Compound	System	Theory	Result
bis(N,N'-diisopropylacetamidinato)iron adsorbed on α-cristobalite SiO2(101) with 4.9 single silanols per nm²	adsorbed as the whole molecule, 0.61 per square nanometre	r2SCAN+rVV10	closest H···N hydrogen-bonding contact, surface O-H as donor 1.80 angstrom; largest Fe-N bond length change, adsorbed minus free molecule 0.146 angstrom; largest C-N bond length change, adsorbed minus free molecule 0.026 angstrom; largest change in d(C–C) from the free to the adsorbed molecule -0.010 angstrom
acetone adsorbed on hydroxylated α-Al2O3(0001), with 15.3 bridging OH per nm²	adsorbed as the whole molecule, 0.73 per square nanometre	r2SCAN+rVV10	shortest O-H···O hydrogen bond length, from surface H to acceptor O 1.93 angstrom; largest C-O bond length change, adsorbed minus free molecule 0.010 angstrom